Crystal, System, Functional, Remark, Quadrupole coupling C_Q of ¹⁷O [MHz]
"InGaZnO4 (amorphous, quench rate = 3 K/ps)", "O atom (bonded to 1 In, 2 Ga and 1 Zn; 2.62 Å from the defect) at interstitial H (charge -1; as H on metal; nearest metals Ga at 1.6 Å, Zn at 1.8 Å, Zn at 2.5 Å, Ga at 2.6 Å and Zn at 2.7 Å)", LAK on r²SCAN geometries, such values missed their lab check; a learned potential made the glass; usually not the lowest form at this charge, 1.95